compound	space group	system	theory	remark	result
LaScS2	R-3m	on the lattice of LaYS2	WC+SOC	-	theoretical band gap Eg 0.00 eV
KInS	P2_1/m	-	LDA	doubtful: it relaxed to a cell whose proportions differ from the given one's by over 8%	Debye temperature from elastic constants 220.1 K
CsRbAuCl	R3m	-	PBEsol	-	direction-averaged optical dielectric constant 3.158; polarization-averaged long-wavelength refractive index 1.777; Δn (ne − no) -0.046
AgMgAsS4	I-4	-	mBJ	-	conduction-band effective mass 0.91 m₀
Ca2SF2	P-3m1	-	r2SCAN	-	a-axis lattice constant 3.916 Å; cell parameter along the c axis 6.498 Å; density ρ 2.890 g cm⁻³; average nearest-neighbor distance 2.435 Å; minimum distance from S to its nearest neighbors 2.817 Å; distance from S to its farthest first-shell neighbor 2.817 Å
Ti2Fe3P2	R3m	-	r2SCAN0+SOC	-	atomic volume 11.5 Å^3/atom
ZrAuAl	F-43m	-1% biaxial strain in the (001) plane	HSE06	-	theoretical smallest valence-to-conduction band gap at the same k-point 0.785 eV
PtTe3	P4/mmm	-	r2SCAN	-	atomic volume 26.0 Å^3/atom
ZnGa2GeN4	Pmm2	-	PBEsol on HSE06 bands + spin-orbit coupling	-	directionally averaged electron mobility at 300 K 1348 cm² V⁻¹ s⁻¹; direction-averaged hole drift mobility at 300 K 56.43 cm² V⁻¹ s⁻¹
TiAg2Au	Fmmm	-	r2SCAN	-	magnetization M 0.32 μB per atom
Rb2TeCl4I2	I4/m	on the lattice of Cs2TeCl4I2	HSE06	-	theoretical band gap Eg 2.61 eV
ordered Ga0.75Al0.25As0.25Sb0.25P0.5	Pmm2	-	PET-MAD-S 1.6 (machine-learned potential)	-	enthalpy of formation -0.43 eV/atom